GaLuO$_3$ (P6$_3$cm, hexagonal) was studied in DFT-r2SCAN, where its V/N equals 11.8 Å^3/atom.

CdSr$_2$P$_2$ (Cmc2$_1$, orthorhombic) was studied in DFT-r2SCAN, where its magnetic moment per atom equals 0.00 μ_B/atom.

Within DFT-r2SCAN, GaIn$_2$Ni$_3$ (P$\bar{6}$m2, hexagonal) is found to have a calculated VBM–CBM gap of 0.00 eV.

Zr$_3$Se$_4$ (Cmmm, orthorhombic) was studied in r2SCAN, for the best-conducting or the mean polarisation (remark: above a zero of ε1 at 2.24 eV that is too damped to count), where its lowest plasmon energy (best-conducting or mean polarization) equals 19.43 eV.